Computed values

| compound | symmetry | system | theory | remark | result |
|---|---|---|---|---|---|
| Ta(CH3)(NH)Cl2* dissociation to Ta(CH3)NCl2* + H* over ε-TaN(10-11) with N termination | - | - | harmonic transition-state theory on rev-vdW-DF2 | this method missed its lab check on barriers; the barrier may be far too high, as the path may not begin at the reactant's lowest pose | log10 of the forward rate constant in s⁻¹ (200 °C) 5.4; log10 of the forward rate constant in s⁻¹ (300 °C) 6.9; log10 of the forward rate constant in s⁻¹ (400 °C) 8.0; log10 of the backward rate constant in s⁻¹ (300 °C, per site at unit coverages) -1.1 |
| Mn + Rb system (two neutral atoms in free space) | - | lowest electronic state found, head-on collision, by centre-of-mass energy | scalar-relativistic PBE0 | not checked against measurements | distance of closest approach (at 1 eV) 2.545 Å; distance of closest approach (at 3 eV) 2.043 Å; distance of closest approach (at 10 eV) 1.628 Å; distance of closest approach (at 30 eV) 1.328 Å; distance of closest approach (at 100 eV) 1.038 Å; distance of closest approach (at 300 eV) 0.805 Å |
| AlBr adsorbed on Al-terminated γ-TiAl(110) | - | - | rev-vdW-DF2 | this method missed its lab check | adsorption energy (negative if bound) -2.37 eV; formation energy (against Al(s), HBr(g) and H2(g)) -1.99 eV |
| the gas-phase dissociation Mo(CO)3(CNMe)⁺ → Mo(CO)3⁺ + CNMe | - | CNMe: methyl isocyanide | ωB97M-V//ωB97X-D3(BJ) | not checked against measurements; far from the other functionals | dissociation energy at 0 K 2.49 eV |
| a Ge dangling bond (backed by three Ge) near the interface of GeO2 on Ge(001) | - | 0.9 Å into the Ge from interface 1, total charge 0, reaction: Ge-H + H2O → Ge-OH + H2 | r2SCAN | one path at one site in one model; not checked against measurements | energy of the initial state relative to the neutral passivated site alone and H2O in the gas -0.17 eV; energy of the transition state relative to the neutral passivated site alone and H2O in the gas 1.59 eV |
| Pca2_1 ZrO2 (010) slab in vacuum (6 cation layers) | - | polar axis c, with 1 × (O replaced by NH) on each face per 27 Å² cell | HSE06 on r²SCAN+rVV10 geometries | not checked against measurements; sensitive to the arrangement of H; the k-mesh can miss a band edge | electron affinity (from the bulk band edge, mean of both faces) 2.05 eV |
| clean Cu(111) | - | reacted SiBr4 (split into Br3Si (on Cu) and Br (on Cu)), coverage 1.14 per nm² | r²SCAN on r²SCAN+rVV10 geometries | other products may be lower | work function with the adsorbate 5.03 eV |
| AlB2-type NbB2 | P6/mmm | - | PBEsol + Boltzmann transport | the same calculation in r2SCAN missed its lab check | phonon-limited resistivity at 373 K (along a) 11.6 μΩ cm; phonon-limited resistivity at 373 K (along c) 11.2 μΩ cm; phonon-limited resistivity at 373 K (averaged over directions) 11.4 μΩ cm |
| atomic Cl adsorbed on hydroxylated α-Al2O3(1-102), with 4.1 terminal OH and 4.1 bridging OH per nm² | - | coverage 0.82 per nm² | r²SCAN+rVV10 | - | deformation energy of the surface 0.53 eV; interaction energy of the deformed adsorbate and surface -1.96 eV; nonlocal dispersion term of the adsorption energy -0.17 eV; zero-point energy change on adsorption 0.03 eV; highest harmonic wavenumber of the adsorbate 206 cm-1 |
| Mg1 O1 | Fm-3m, #225 | substitutional Mn on the Mg site, charge +2, 3 unpaired electrons | PBEsol | - | distance from Mn to O (the 6 nearest O) 1.94 Å; stretching force constant between Mn and O (the 6 nearest O) 4.3 eV/Å² |
| clean Ru(0001) | - | reaction [C11H19O2]* + Ru(tmm)(CO)3 → [C11H19O2]Ru(tmm)(CO)2* + CO (Ru(tmm)(CO)3 = tricarbonyl(trimethylenemethane)ruthenium) at a full inhibitor layer of 2,2,6,6-tetramethyl-3,5-heptanedione (enol) (bound by Hthd → C11H19O2* + ½ H2; 1.9 per nm²), 1.57 nm² cell | r²SCAN+rVV10 | an unconfirmed saddle | reacting Ru-O distance at the transition state 2.77 Å; reacting Ru-C distance at the transition state 2.77 Å |
| zircon-type HfSiO4 | - | P interstitial defect, in the growth that favours it most, with chemical potentials relative to the elements of 0 eV for P | r²SCAN with HSE06 band edges | a lower state may be missing; an unsure finite-size correction; not checked against measurements | formation energy with Fermi level at valence band top (charge +5) -9.35 eV; formation energy with Fermi level at valence band top (charge +4) -6.17 eV; formation energy with Fermi level at valence band top (charge +3) -4.19 eV; formation energy with Fermi level at valence band top (charge -5) 36.13 eV; formation energy with Fermi level in mid gap 6.68 eV |
| Al6 Re1 | Cmcm, #63 | random substitution of aluminum by rhenium, 6.1 per 100 lattice sites, or 7% of the Al sites, atoms at rest, averaged over directions | LDA + Kubo-Greenwood on PBEsol geometries | not checked against measurements; the perfect host distorts too; many defects may have changed form on relaxing | residual resistivity 255 μΩ cm; residual resistivity per defect concentration 42 μΩ cm per % of sites |
| layered hexagonal (held flat) AlN with Zn on 16.7% of the cation sites and V on 8.33% of the cation sites | - | stress-free, one quasi-random Al36Zn8V4N48 cell | r²SCAN+rVV10 | not checked against measurements; a structure wasn't relaxed in its final electronic state; a structure has almost no gap, so the k-mesh may be too coarse | energy relative to the wurtzite phase 222.4 meV per formula unit |
| Si-Br scission by HF2⁻ (aq., SiH(SiH3)2-Br cluster for post-halogen-etch Si) | - | 3 further explicit waters, etchant at 1 mol/L, associative path | ωB97M-V/SMD//B3LYP-D4 | this method missed its lab check | Gibbs energy of the reactant complex relative to the separated reactants (25 °C) 19.1 kJ/mol; Gibbs energy of the intermediate relative to the separated reactants (adduct, 25 °C) -19.7 kJ/mol; Gibbs energy of the second transition state relative to the separated reactants (Si-Br breaks, 25 °C) 49.4 kJ/mol; Gibbs energy of the product complex relative to the separated reactants (25 °C) -39.8 kJ/mol |
| reaction P2* → 2 P* on Al-terminated θ-CuAl2(001) | - | - | harmonic transition-state theory on optB88-vdW//rev-vdW-DF2 | the same calculation in rev-vdW-DF2 missed its lab check on barriers; the surface itself rearranges | log10 of the forward rate constant in s⁻¹ (200 °C) 9.6; log10 of the forward rate constant in s⁻¹ (300 °C) 10.1; log10 of the forward rate constant in s⁻¹ (400 °C) 10.5 |
| benzaldehyde adsorbed on TiN(111), with a full layer of O in the places of the next N | - | coverage 1.08 per nm², intact | r²SCAN+rVV10 | an idealized termination; a bond of the surface opens | net Bader charge on the adsorbate -0.15 e; work function change on adsorption -1.44 eV |
| a-In–Ga–Zn–O with cation ratio In:Ga:Zn = 3:1:2 | - | H atom (neighbours In at 1.79 Å (which has 4 O), In at 2.06 Å (5 O); nearest O at 2.52 and 2.55 Å) at interstitial H (charge -1; as H on metal; nearest metals In at 1.8 Å, In at 2.1 Å, Zn at 2.6 Å, Ga at 3.1 Å and In at 3.2 Å) | LAK on r²SCAN geometries | such values missed their lab check, which had only other elements; a learned potential made the glass; usually not the lowest form at this charge | quadrupole coupling C_Q of ²H 0.058 MHz; field-gradient asymmetry η 0.29 |
| gas-phase reaction ZnH(SMe) → ZnH + SMe | - | - | a collision-limit estimate on ωB97M-V//PBE0-D3(BJ) | not checked against measurements | log10 of an upper bound on the high-pressure rate constant in s⁻¹ (200 °C) -19.1; log10 of an upper bound on the high-pressure rate constant in s⁻¹ (300 °C) -12.8; log10 of an upper bound on the high-pressure rate constant in s⁻¹ (400 °C) -8.4 |
| gaseous bis(N,N'-diisopropylacetamidinato)magnesium (Mg(iPr-amd)2) | - | C atom (bonded to H, N and 2 C; one of 4 alike), isolated molecule | HSE06 ΔSCF on r²SCAN+rVV10 geometries | its lab check passed, but lacked some of these elements | core-level C 1s binding energy (from the vacuum level, calibrated to one measured line) 290.92 eV; core-level C 1s binding-energy shift (relative to C bonded to 4 H in gaseous CH4) 0.08 eV |
| hexagonal La2O3 | P-3m1, #164 | substitutional P on the La site | r²SCAN with HSE06 band edges | a further charge may be stable | highest stable charge 2 e; lowest stable charge 0.00 e |
| ordered Hf0.5Zr0.5O2 | Pc, #7 | oxygen–hafnium divacancy, polar orthorhombic phase, Hf and Zr in alternate (001) planes, charge -1, spin 1/2, on the O site with 2 Hf and 1 Zr at a mean 2.11 Å, about C1 symmetry, nucleus: Zr with 7 O at 2.10 to 2.25 Å, 2.1 Å from the atom with the most spin | DD-PBE0 on HSE06 geometries | this charge is never the stable one; the isotropic part is numerically unsure by about 3 MHz; the isotropic part lacks core polarization | isotropic ⁹¹Zr hyperfine coupling a 9.78 MHz |
| clean C54-TiSi2(001) | - | reaction Hf(NMe2)4 → Hf(NMe2)3* + NMe2* (Hf(NMe2)4 = tetrakis(dimethylamido)hafnium) at a full inhibitor layer of aniline (bound by aniline → C6H6N* + H*; 4.5 per nm²), less one molecule per cell,, 1.57 nm² cell, gas at 10 Pa | transition-state theory on optB88-vdW//r²SCAN+rVV10 | not checked against measurements; other bonds change too; the slab has a lower form; with estimated vibrations | log10 of the rate constant of the reaction from the adsorbed state in s⁻¹ (250 °C) -9.1 |
| H adatom on freestanding monolayer β-antimonene | - | - | rev-vdW-DF2 | not checked against measurements | formation energy when neutral (from H2 gas) 1.07 eV |
| oxidative attack of HOCl on the Si–Si bond of Si(SiH3)F2–SiH3 (a cluster representing silicon) in water | - | 3 further explicit waters, etchant at 1 mol/L, multistep oxidation | r²SCAN-D4/SMD//B3LYP-D4 | this method missed its lab check | Gibbs energy of the reactant complex relative to the separated reactants (25 °C) 24.2 kJ/mol; Gibbs energy of the intermediate relative to the separated reactants (adduct, 25 °C) 22.3 kJ/mol; Gibbs energy of the second transition state relative to the separated reactants (Si-O forms, Si-Si breaks and O-Cl breaks, 25 °C) 20.3 kJ/mol; Gibbs energy of the product complex relative to the separated reactants (25 °C) -462.5 kJ/mol |
| amorphous Si3N4 film surface (4.3 NH2/nm² and 4.3 NH/nm²) against amorphous SiO2 film surface (4.1 OH/nm²) | - | initial uptake of MoCl5 after the inhibitor trimethoxy(propyl)silane (100 Pa; a full layer wherever it stays), precursor at 10 Pa | transition-state theory on optB88-vdW//r²SCAN+rVV10 (no better than guessing on published processes) | r2SCAN+rVV10 missed its lab check on sticking probabilities; first steps on ideal surfaces, not a film's selectivity; one patch of a glass that a learned potential made; the slab has a lower form; this approach missed its lab check on selectivity; uptake on Si3N4 may be too high; uptake on SiO2 may be too low | log10 of the uptake rate on Si3N4 over that on SiO2 (250 °C) 21.3; log10 of the uptake rate on Si3N4 over that on SiO2 (400 °C) 17.5; log10 of the uptake rate on Si3N4 over that on SiO2 (550 °C) 0.5 |
| gas-phase dissociative ionization e⁻ + GaH2Et → GaH2⁺ + C2H5 + 2 e⁻ | - | - | B2GP-PLYP-D3(BJ)//ωB97X-D3(BJ) | not checked against measurements | thermochemical threshold energy at 0 K 9.94 eV |
| clean (110)-oriented GaAs surface | - | surface As atom (bonded to H and 3 Ga; 0.4 Å below the adsorbate-free surface's top heavy atom) beside reacted HBr (split into Br (on Ga) and H (on As)), coverage 0.74 per nm² | r²SCAN+rVV10 | other products may be lower | bond length As-H 1.51 Å; shortest bond length As-Ga 2.45 Å; longest bond length As-Ga 2.50 Å |
| amorphous Ga2O3 (a-Ga2O3) | - | Ga atom (bonded to 6 O; to 5 O without the defect; 3.84 Å from the defect) at an O vacancy holding one H (charge -1; as H on metal; the missing O was bonded to 3 Ga; nearest metals Ga at 1.7 Å, Ga at 1.9 Å, Ga at 2.2 Å, Ga at 2.7 Å and Ga at 3.2 Å) | LAK on r²SCAN geometries | such values missed their lab check; a learned potential made the glass; metals trap two of the electrons, and in HSE06 such forms are almost never as stable as charge +1 | quadrupole coupling C_Q of ⁷¹Ga 29.0 MHz |
| wurtzite AlN | P63mc | Mn on Al's site, charge -1, 5 unpaired electrons, no free-carrier scattering, 1e20 defects/cm³, averaged over directions | r²SCAN + T-matrix and Boltzmann transport | this method missed its lab check on dopants that give free carriers; the defect's scattering is probably a little low; leaves out scattering by the defect's spin or reorientation | lattice thermal conductivity at 200 K 267 W/(m K); lattice thermal conductivity at 400 K 129 W/(m K); lattice thermal conductivity at 600 K 88.9 W/(m K) |
| Mo(SiH3)F5(g) dissociating to MoF5(g) and SiH3(g) | - | - | ωB97M-V//ωB97X-D3(BJ) | not checked against measurements | bond dissociation energy at 0 K 0.97 eV |
| the gas-phase dissociation CoH(chd)⁻ → Co(chd)⁻ + H | - | chd: 1,3-cyclohexadiene | ωB97M-V//ωB97X-D3(BJ) | not checked against measurements; a ground state's spin is unsure | dissociation energy at 0 K 3.35 eV |